Calculated properties

Q: What does ωB97M-V//ωB97X-D3(BJ) give for the gas-phase dissociation SiF2(NEtMe)⁺ → SiF2 + NEtMe⁺ (rearranged) (remark: not checked against measurements)?
A: The energy of dissociation at 0 K is 0.10 eV.

Q: What does harmonic transition-state theory on optB88-vdW//rev-vdW-DF2 give for SiHI₂(ads) → SiI₂(ads) + H(ads) on CoSi(100) with mixed Co/Si termination (remark: the same calculation in rev-vdW-DF2 missed its lab check on barriers)?
A: The log10(k_f/s⁻¹) at 200 °C is 13.0, the log10(k_f/s⁻¹) at 300 °C is 13.0, the log10(k_f/s⁻¹) at 400 °C is 13.0 and the lg(k_rev/s⁻¹) at 300 °C, site-normalised, unit coverages is 12.3.

Task: estimate the PBEsol + Boltzmann transport with a constant mean free path result for Lu₅Au₂Te₂ (#64) (r2SCAN-optimized geometry with lattice parameters b < c < a) (remark: the same calculation in r2SCAN missed its lab check; without dispersion, so weakly bound layers or chains may lie too far apart; so anisotropic that a polycrystal's value can lie far from the mean).
Answer: initial slope dρ_H/dB of the ordinary Hall resistivity for B ∥ a at 295 K (negative if electron-like) 9.49 ×10⁻¹⁰ m³/C, ordinary Hall effect (OHE) coefficient in a weak b-axis magnetic field at 295 K (negative for electrons) -3.74 ×10⁻¹⁰ m³/C, low-field ordinary R_H (295 K, H ∥ c) 6.02 ×10⁻¹⁰ m³/C and ordinary R_H at 295 K (low-field limit, directional average, negative if electron-like) 3.93 ×10⁻¹⁰ m³/C

Q: What does PBEsol give for the band of the antisymmetric Si-O stretch of O bonded to two Si (one mode per cell) at the reacting site before the step O-SiH2I* + H2O → O-SiH2(OH)* + HI (earlier: SiH2I2 binds at O-H and loses I as HI) on Q³ α-cristobalite SiO₂(101) surface (4.9 SiOH nm⁻²) (cell area 1.6 nm²) (remark: not checked against measurements)?
A: The integrated IR absorption intensity per cell, polarised along the surface normal is 290 km/mol.

Task: estimate the PBE0-D3(BJ) result for gaseous HfF(NMe2)3.
Answer: Hf-F bond length (central atom to ligand) 1.934 Å, Hf-N bond length (central atom to ligand) 2.020 Å, intrinsic atomic orbital partial charge on the central hafnium 1.49 e and Q_Bader of the central Hf 2.51 e

Q: What does HSE06 on r2SCAN geometries give for a Ga atom (bonded to 4 O; 2.43 Å from the defect) at interstitial H (charge +1; as a hydroxyl; nearest metals Ga at 2.4 Å, Ga at 2.6 Å, In at 2.7 Å, Ga at 2.9 Å and Ga at 3.6 Å) in amorphous InGaO_x (In/Ga = 1/5) (remark: such values missed their lab check; a learned potential made the glass)?
A: The C_Q(⁷¹Ga) is -22.5 MHz.

Task: estimate the HSE06 on r2SCAN geometries result for an H atom (neighbours Ga at 1.69 Å (which has 4 O), Zn at 1.77 Å (3 O); nearest O at 2.62 and 2.69 Å) at an O vacancy holding one H (charge +1; as H on metal; the missing O was bonded to 1 In, 1 Ga and 2 Zn; nearest metals Ga at 1.9 Å, Zn at 2.0 Å, In at 2.3 Å, Zn at 2.6 Å and Ga at 3.5 Å) in low-density a-InGaZnO₄ model with ρ = 5.53 g·cm⁻³ (remark: such values missed their lab check, which had only other elements; a learned potential made the glass).
Answer: NQCC C_Q for ²H 0.059 MHz and η_Q 0.55

Q: What does PBEsol (partly with r2SCAN force constants) + T-matrix and Boltzmann transport give for the Er_Si defect in Si-I (BTE-RTA, T = 300 K, off-centre Er with q = -1, n_def = 1 × 10^20 cm^-3, phonon–electron scattering omitted) (remark: the same calculation in r2SCAN missed its lab check on dopants that give free carriers; from a small supercell, whose images affect the defect strongly; rough, as it relaxed to another structure than r2SCAN's; that move may be an artifact of one k-point; rough, as its distortion may be an artifact of one k-point)?
A: The frequency below which phonons carry 50% of the heat is 2.3 THz and the phonon MFP at 50% thermal conductivity accumulation is 44 nm.

Task: estimate the harmonic transition-state theory on RPBE//rev-vdW-DF2 result for CH₃O(ads) → CH₃(ads) + O(ads) on IrAl(110) with mixed Al/Ir termination.
Answer: log10(k_f/s⁻¹) at 200 °C -2.5, log10(k_f/s⁻¹) at 300 °C 0.3, log10(k_f/s⁻¹) at 400 °C 2.3 and lg(k_rev/s⁻¹) at 300 °C, site-normalised, unit coverages -3.3

Task: estimate the r2SCAN+rVV10 result for the reaction Ga* + 2 Zn(CH3)2(g) → [2 Zn in Ga's place, with 1 CH3 adsorbed]* + Ga(CH3)3(g) at a top Ga atom (originally bonded to 3 O) on bare (010) face of beta-phase Ga₂O₃ (1.37 nm² surface cell) (remark: not checked against measurements; the surface is metastable, as it has a lower form).
Answer: conversion reaction energy -2.77 eV

Task: estimate the r2SCAN-D4/SMD//B3LYP-D4 result for the cleavage of the Si-N bond in Si(NH₂)₂(OH)-NHSiH₃ (Si3N4 cluster model) by aqueous HF in the presence of H₃PO₄ (explicit solvation by 3 extra waters, 1 molar etchant in preassociated form, associative channel) (remark: this method missed its lab check; the vibrations don't confirm a saddle; probably overstates the barrier, as another protonated group would leave first; ωB97M-V's Si-N barriers are far below those from measured etch rates).
Answer: largest free energy barrier at 25 °C measured from the reactants or any preceding on- or off-pathway minimum 64.8 kJ/mol and lg(k/s⁻¹) per bond from Eyring theory at 25 °C and c(preassociated etchant) = 1 mol/L 1.4

Task: estimate the r2SCAN+rVV10 result for the band of the antisymmetric N-H stretch of weakly hydrogen-bonded NH2 bonded to Si (the higher in wavenumber of 2 such; one mode per cell) at the reacting site after the step Mo(CO)6 → Mo(CO)5* + CO on β-Si₃N₄(0001) with NH₂ and NH coverages of 6.0 and 6.0 nm⁻² (cell area 1.5 nm²) (remark: such values missed their lab check in r2SCAN+rVV10; the product may have lower forms).
Answer: harmonic wavenumber 3637 cm⁻¹ and harmonic frequency with H replaced by D 2683 cm⁻¹

Q: What does RPBE//rev-vdW-DF2 give for the PtSi(011) surface reaction cyclo[CH(SiI₃)CHCHCHCH]* → cyclo[CH(SiI₂)CHCHCHCH]* + I* (silicon termination, unit cell with b < a < c)?
A: The energy barrier for the surface reaction from the adsorbed initial state is 0.80 eV and the E_TS − E(gas-phase reactant) is -0.02 eV.

Task: estimate the rev-vdW-DF2 result for one arsenic atom incorporated in gamma-phase TiAl at the aluminum lattice site 2.7 Å below the (110) surface terminated by aluminum (hkl relative to the axes of the 4-atom unit cell).
Answer: Δz of As from the topmost clean-surface atoms (positive outward) -2.72 Å, shift of As from its lattice site 0.01 Å, d_min(As–Al) 2.76 Å, d_min(As–Ti) 2.80 Å, Bader effective charge of As -1.55 e and maximum host-atom displacement Δr_max 0.08 Å

Task: estimate the HSE06 result for H adatom defect on a suspended 1T-ZrSe₂ monolayer (remark: a charge is only barely stable).
Answer: preferred charge state when the Fermi level lies at the middle of the band gap 1 e, highest thermodynamically stable charge state 1 e and most negative thermodynamically stable charge -1 e

Task: estimate the PBEsol on r2SCAN geometries result for vacancy-assisted Co migration in Ta₂AlC (#194) (substitutional on the Al site, paired with V_Al) (remark: not checked against measurements).
Answer: impurity–vacancy binding energy (positive if attractive) -0.08 eV

Q: What does LAK on r2SCAN geometries give for an O atom (bonded to 3 In and 1 Ga at 1.90 to 2.24 Å) in amorphous 2:1:2 indium-gallium-zinc oxide (undefected host, quenched structure no. 3) (remark: such values missed their lab check; a learned potential made the glass)?
A: The ¹⁷O QCC (C_Q) is -1.78 MHz.

Q: What does PBEsol give for anatase TiO2 with 1 Ca for Ti and 2 Ta for Ti in 16 formula units (lowest arrangement found, stress-free, space group P1, the ideal anatase cell's axes a ≤ b) (remark: the same calculation in PBEsol on the r2SCAN+rVV10 structure missed its lab check)?
A: The a-axis high-frequency permittivity ε_∞ is 6.35, the ion-clamped dielectric constant along b is 6.29 and the optical dielectric constant along the c axis is 5.75.

Task: estimate the r2SCAN with semicore states result for an O atom (bonded to 3 In and 1 Zn at 1.99 to 2.23 Å) in amorphous 10:1:1 indium-gallium-zinc oxide (undefected host, quenched structure no. 4) (remark: such values missed their lab check; a learned potential made the glass).
Answer: ¹⁷O QCC (C_Q) -2.80 MHz

Q: What does r2SCAN with semicore states give for a Ga atom (bonded to 4 O at 1.81 to 1.91 Å) in amorphous 2:1:1 indium-gallium-zinc oxide (undefected host, quenched structure no. 1) (remark: such values missed their lab check; a learned potential made the glass)?
A: The C_Q(⁷¹Ga) is 18.2 MHz.

Task: estimate the rev-vdW-DF2 result for the reaction NH2* → NH* + H* on Si-terminated tetragonal MoSi2(112).
Answer: N–H distance in the transition state, breaking bond 1.56 Å, imaginary frequency of the transition state (magnitude, rigid slab) 1152 cm⁻¹, net Bader charge of the adsorbate at the transition state -1.23 e and zero-point energy correction to the forward activation energy -0.17 eV

Task: estimate the RPBE at r2SCAN's lattice result for C_O-Ti_Hf in polar orthorhombic HfO₂ (#29) (net charge -2, oxygen site of coordination number 4, defect symmetry C1).
Answer: C–Ti bond length at the defect 1.867 Å

Q: What does PBE0-D3(BJ)//ωB97X-D3(BJ) give for the gas-phase dissociative electron attachment e⁻ + n-C5H12 → nPr⁻ + C2H5 (parent molecule: pentane) (remark: not checked against measurements)?
A: The thermochemical reaction threshold ΔE(0 K) is 3.75 eV.

Q: What does r²SCAN give for the rutile SnO₂ STGB with boundary plane (112) and tilt axis [11̄0]?
A: The distance of closest approach between O atoms is 2.39 Å, the minimum O-Sn distance is 1.95 Å and the distance of closest approach between Sn atoms is 3.09 Å.